Calculated properties

clean Al(111), surface Al atom (bonded to 6 Al, and to C of the adsorbate; 0.5 Å above the adsorbate-free surface's top heavy atom) beside the adsorbed product of the step Pt(MeCp)Me3 → Pt(MeCp)Me2* + Me*, coverage 0.91 per nm² by r2SCAN on r2SCAN+rVV10 geometries (remark: the product may have lower forms) => Q_Bader of Al (ground state) 1.00 e, atoms-in-molecules (AIM) charge on Al with the core vacancy present and its charge counted -0.26 e
wurtzite AlN [P63mc], Be on Al's site next to a vacancy of N, charge +2, atom: Al with 4 N at 1.82 to 2.22 Å, 2.6 Å from the defect by DFT-r2SCAN => QTAIM atomic charge of Al in the ground state 2.37 e, Δq_Bader(Al) relative to the pristine bulk -0.03 e